Calculated properties

optB86b-vdW on r2SCAN geometries predicts that the $\mathrm{Ge_{Ta}}$ defect in trigonal NTa$_{2}$ in P$\bar{3}$1m (rich limits set by the pure elements or spontaneous vacancies, ignoring other compounds) (remark: not checked against measurements) has a solution energy of Ge under Ta-rich conditions, relative to bulk Ge of 3.20 eV and a solution energy of Ge under N-rich conditions, relative to bulk Ge of 1.65 eV.
HSE06 on r2SCAN geometries predicts that an O atom (bonded to 1 In, 1 Ga and 2 Zn at 1.86 to 2.44 Å) in amorphous In-Ga-Zn-O (In:Ga:Zn = 3:2:1) (defect-free, quenched sample 7) (remark: such values missed their lab check; a learned potential made the glass) has a ¹⁷O quadrupole coupling constant (C_Q) of -1.71 MHz.
LDA gives polar orthorhombic (Pca21) ZrO2 with Tm on 6.25% of the cation sites and compensating vacancies on 1.56% of the O sites (stress-free, one quasi-random Zr30Tm2O63 cell, uniform polarization reversal with the polar and spacer layers swapping roles) (remark: the same calculation in r2SCAN+rVV10 missed its lab check; real films switch at far lower fields) an E$_{c}$ (intrinsic, max. path slope, forward) of 9.3 MV/cm and a backward intrinsic coercive field (maximum-slope estimate from the switching path) of 7.5 MV/cm.
DD-PBE0 on HSE06 geometries gives Ag on Hf's site in monoclinic HfO2 in P21/c (charge -2, spin 1/2, about C1 symmetry, nucleus: O with 2 Hf at 1.99 to 2.06 Å and 1 Ag at 2.06 Å, 2.06 Å from the atom with the most spin) an isotropic hyperfine interaction with the oxygen-17 nucleus of -63.0 MHz, a ¹⁷O dipolar hyperfine coupling T (A∥ = a$_{iso}$ + 2T) of -22.9 MHz, an electric quadrupole interaction constant eQV_zz/h of O-17 of -3.03 MHz and a local spin population from Voronoi analysis of 0.137 electrons.
RPBE on r2SCAN geometries predicts that Be on Ta's site in amorphous Ta4N (mean over sites) (remark: not checked against measurements; a learned potential made the glass; sites were chosen for an easy hop of the host's atom) has an E$_{m}$ into a neighbouring V_Ta of 0.68 eV.
HSE06 predicts that the ($\mathrm{Sn_{Si}}$–$\mathrm{S_{O}}$) defect complex in alpha-quartz O$_{2}$Si in P3$_{2}$21 (charge +1, spin 1/2, about C1 symmetry, nucleus: S with 1 Si at 2.17 Å and 1 Sn at 2.45 Å, part of the defect and with the most spin) has a C$_{Q}$(³³S) of -32.3 MHz, a nuclear quadrupole coupling asymmetry η of 0.46, a local spin population from Voronoi analysis of 0.849 electrons, a s-orbital spin population in the atom's PAW sphere of 0.017 electrons, a site-projected net spin of p character (PAW sphere) of 0.521 electrons and a d-orbital spin population in the atom's PAW sphere of 0.002 electrons.
PBEsol ΔSCF on r2SCAN+rVV10 geometries predicts that an F atom (in F4Mo; bonded to Mo, and to Ta of the surface; one of 4 alike) of reacted MoF6 (split into F4Mo (on Ta) and 2 × F (on Ta)) on pristine Ta(110) (coverage 0.81 per nm²) (remark: its lab check passed, but had no case like this; other products may be lower) has a BE(F 1s) relative to the Fermi edge with single-line experimental calibration of 684.66 eV.
HSE06 on r2SCAN geometries predicts that amorphous SiOCN with 11% H and one added Ge atom (charge 0, mean over cells' lowest sites) (remark: not checked against measurements; the glass is a bond-switching model) has a solution energy with a gas-phase Ge atom as reference of -2.13 eV.
DD-PBE0 on HSE06 geometries predicts that the ($\mathrm{Vac_{Hf}}$–$\mathrm{Si_{Hf}}$) defect complex in hafnon (HfO$_{4}$Si) (charge 0, spin 1, about C1 symmetry, nucleus: Si with 4 O at 1.60 to 1.70 Å, 4.42 Å from the atom with the most spin) (remark: the isotropic part lacks core polarization) has a ²⁹Si isotropic hyperfine coupling constant of 16.3 MHz and a ²⁹Si dipolar hyperfine coupling T (A∥ = a$_{iso}$ + 2T) of -0.54 MHz.
r2SCAN+rVV10 predicts that the band of the O-H stretch of hydrogen-bonded OH bonded to Ga (one mode per cell) at the reacting site after the step O-SnMe3* + H2O → O-SnMe2(OH)* + CH4 (earlier: SnMe4 binds at O-H and loses Me as CH4) on OH-terminated amorphous InGaZnO$_{4}$ (6.9 OH nm⁻²) (1.2 nm² cell) (remark: such values missed their lab check in r2SCAN+rVV10; one small patch, and a learned potential made the glass; the product may have lower forms) has a harmonic vibrational frequency of 3495 1/cm and a harmonic vibrational frequency upon H-to-D isotopic substitution of 2547 1/cm.
PBEsol on rescaled r2SCAN geometries predicts that a free-standing 1.75 nm thick (100) film of CoSi in P213 (32 atomic layers, both faces Co/Si-terminated and cut 0.87 Å above the next Co/Si layer, with 5.2 H atoms/nm² adsorbed in an ordered layer on the top face, 300 K, current along the less conductive in-plane <100> axis) (remark: not checked against measurements; functionals differ widely on its moments) has a ballistic conductance divided by width (G$_{b}$/W) of 3.92 G₀/nm, a G$_{ballistic}$/A of 0.173 ×10¹⁵ S/m², a (G$_{bal}$/A)/(G$_{bal}$/A)_bulk of 2.29, a conductivity relative to bulk at the same constant relaxation time of 1.57, a majority-spin fraction of the ballistic conductance of 44 % and a ballistic conductance normalized to the clean-film value in the same crystallographic direction of 0.877.
DD-r2SCAN gives Zn on Cu's site in Cu2O in Pn-3m (net spin 0 μB at charge +1 and 1 μB at charge 0) (remark: such values missed their lab check) a Franck–Condon relaxation energy in charge state +1 after a vertical transition from charge state 0 of 0.31 eV, a Huang–Rhys S of the final charge state +1 after a vertical transition at the geometry of charge state 0 of 41, a ħΩ (charge +1, +1/0 configuration coordinate) of 7 meV, a Franck–Condon relaxation energy in charge state 0 after a vertical transition from charge state +1 of 0.31 eV, a Huang–Rhys S of the final charge state 0 after a vertical transition at the geometry of charge state +1 of 20 and a ħΩ (charge 0, +1/0 configuration coordinate) of 14 meV.
DD-PBE0 on HSE06 geometries predicts that Ca on Al's site next to Y on Al's site in α-Al2O3 in R-3c (charge 0, spin 1/2, about C1 symmetry, nucleus: Y with 8 O at 2.07 to 3.00 Å, part of the defect, 4.13 Å from the atom with the most spin) (remark: the isotropic part lacks core polarization) has a ⁸⁹Y isotropic hyperfine coupling constant of -11.9 MHz and a ⁸⁹Y dipolar hyperfine coupling constant T (A∥ = A$_{iso}$ + 2T) of -3.68 MHz.
r²SCAN predicts that an O atom (bonded to 4 In at 2.15 to 2.30 Å) in amorphous In-Zn oxide (In:Zn = 2:1) (defect-free, quenched sample 8) (remark: such values missed their lab check; a learned potential made the glass; the sign means little, as η is near 1) has a ¹⁷O quadrupole coupling constant (C_Q) of -2.19 MHz and an asymmetry parameter of the nuclear quadrupole interaction of 0.94.
r2SCAN+rVV10 gives the reaction O-GaEt2* + N2O → O-GaEt(OEt)* + N2 (oxidant's insertion; following O-H* + GaEt3 → O-GaEt2* + C2H6; the grafted Ga is bonded to one O and one OH of the surface) on hydroxylated β-Ga2O3(010), with 5.8 terminal OH and 5.8 bridging OH per nm² (1.37 nm² cell) a d(Ga-O) of the new bond, product of 1.84 angstrom and a d(C-O) of the new bond, product of 1.42 angstrom.
LAK on r2SCAN geometries predicts that an H atom (neighbours Zn at 1.67 Å (which has 3 O), Zn at 1.76 Å (3 O); nearest O at 2.90 and 3.04 Å) at an O vacancy holding two H (charge +2; as one H on metal and a hydroxyl; the missing O was bonded to 4 Zn; nearest metals Zn at 1.9 Å, Zn at 1.9 Å, Zn at 2.3 Å, Zn at 2.9 Å and Zn at 3.1 Å) in a-GaZnO (Ga:Zn = 1:5) (remark: such values missed their lab check, which had only other elements; a learned potential made the glass) has a C_Q(²H) of 0.047 MHz and an asymmetry parameter of the nuclear quadrupole interaction of 0.69.